Computed values

dehydrated a-SiO2 (strained, exposed Si sites, 1.4 free OH nm⁻²), O atom (in CH3O; bonded to C, and to Si of the surface) of reacted SiPh(OMe)3 (split into C8H11O2Si (on O) and CH3O (on Si)), adsorbate coverage of 0.69 per nm²
functional: PBEsol ΔSCF on r²SCAN+rVV10 geometries
remark: not checked against measurements; one small patch, and a learned potential made the glass; the surface is metastable, as it has a lower form; other products may be lower
core-level O 1s binding-energy shift (relative to O bonded to C and Si in gaseous SiPh(OMe)3): -0.32 eV

Si(100)-(2×1), with one H on each dimer atom, then modified (H replaced by Br: 0.8 per nm²), recoil ejection of Br from the surface, kick along the outward normal to the Br atom, which has 1 Br-Si bond to the surface and is outermost, 1.18 nm² cell at 0 K
functional: r²SCAN molecular dynamics
remark: this method missed its lab check on differences between elements' cohesive energies; from the kinematics of one elastic head-on hit from behind, so not a sputtering threshold
lowest helium-ion bombardment energy capable of producing the threshold recoil: 26.4 eV
lowest neon-ion bombardment energy capable of producing the threshold recoil: 7.46 eV
lowest argon-ion bombardment energy capable of producing the threshold recoil: 5.40 eV
lowest krypton-ion bombardment energy capable of producing the threshold recoil: 4.81 eV
lowest xenon-ion bombardment energy capable of producing the threshold recoil: 5.11 eV
electron energy at which the maximum energy transfer T_max equals the threshold recoil energy: 152 keV

[Ge(HO2)(OH)5]²⁻ in aqueous solution, octahedral, singlet, ligand bound by 1 O, protonated at O; ligand, in any protonation state: peroxide
functional: B3LYP-D4/C-PCM with no outer waters
Ge–O(ligand) bond length: 1.984 Å
min. bond length (Ge-OH): 1.893 Å
longest Ge–OH bond: 1.945 Å

aqueous conversion of [Cu(C3H3O4)(H2O)2] (distorted T-shaped, singlet, ligand bound by 1 carboxyl O, protonated at carboxyl O) to [Cu(C3H3O4)(H2O)] (linear, singlet, ligand bound by 1 carboxyl O, protonated at carboxyl O), balanced by liquid water; ligand, in any protonation state: malonate
functional: r²SCAN-D4/SMD//B3LYP-D4 with no outer waters
remark: not checked against measurements
ΔG⦵ at 25 °C: -0.6 kJ mol⁻¹

the reaction HCOOH* → CHOH* + O* on Rh(111) precovered with 6.0 CO per nm², 1.01 nm² cell
functional: optB88-vdW//rev-vdW-DF2
remark: not checked against measurements
reaction energy for separately adsorbed reactants and products: 0.63 eV

orthorhombic Y5Pd2In4 (Pbam), structure optimized with r2SCAN, axes chosen so that b > a > c
functional: r2SCAN
resistivity–mean free path product for transport along a, constant-λ approximation: 27.9 ×10⁻¹⁶ Ω m²
b-axis ρ₀λ figure of merit in the constant-mean-free-path approximation: 46.5 ×10⁻¹⁶ Ω m²
product of bulk resistivity and electron mean free path for current along c, with constant mean free path: 14.8 ×10⁻¹⁶ Ω m²
product of bulk resistivity and electron mean free path ρ0λ (constant λ, conductivity averaged over directions): 24.0 ×10⁻¹⁶ Ω m²

isolated neutral Mn–Ge atom pair, b = 0 trajectory on the lowest electronic state found, as a function of relative translational energy
functional: scalar-relativistic Hartree-Fock
remark: not checked against measurements
apsis of the collision at 1000 eV: 0.538 Å
apsis of the collision at 3000 eV: 0.3813 Å

defect complex of an oxygen vacancy and an added nitrogen atom near the a-Al2O3/a-InGaZnO4 heterointerface, 1.6 Å into the a-InGaZnO4 from interface 2
functional: HSE06
remark: one site in one model; the glass itself may hold the carrier; includes a wider rearrangement of the stack; an unsure charge correction; this method missed its lab check
+3/0 trap level above the valence band edge of amorphous InGaZnO4: 1.77 eV
+3/-1 trap level above the valence band edge of amorphous InGaZnO4: 1.73 eV

GaN, Au_Ga, net spin moment: 3 μB for charge +1, 2 μB for charge 0
functional: DD-r²SCAN
total mass-weighted distortion ΔQ (+1/0): 2.79 amu^½ Å
peak atomic displacement for the +1/0 charge-state pair: 0.17 Å

InGaZnO4 in the amorphous phase, O atom (bonded to 1 In and 2 Ga; to 1 In, 2 Ga and 1 Zn without the defect; 2.51 Å from the defect) at an O vacancy (charge +2; the missing O was bonded to 2 In and 1 Ga; nearest metals In at 2.3 Å, Ga at 2.9 Å, In at 3.0 Å, Ga at 3.7 Å and Ga at 3.8 Å)
functional: LAK on r²SCAN geometries
remark: such values missed their lab check; a learned potential made the glass
¹⁷O C_Q: 5.02 MHz

gas-phase reaction Ir(thd)(CO)2 → Ir(thd)(CO) + CO, thd: 2,2,6,6-tetramethyl-3,5-heptanedionato
functional: a collision-limit estimate on r²SCAN-D4//PBE0-D3(BJ)
remark: not checked against measurements
upper-bound log10 k(p→∞) at 200 °C, with k in s⁻¹: -15.8
upper-bound log10 k(p→∞) at 300 °C, with k in s⁻¹: -9.8
upper-bound log10 k(p→∞) at 400 °C, with k in s⁻¹: -5.6

reaction of Co(CH2CHCH2)* with H* forming Co* and CH3CHCH2* on Co/Si-terminated CoSi(100)
functional: optB88-vdW//rev-vdW-DF2
remark: the same calculation in rev-vdW-DF2 missed its lab check; the saddle is only one stage's, and another may be higher; DFT didn't follow the whole path; the saddle is mainly another motion than the bond's breaking
Ea relative to separately adsorbed reactants: 0.88 eV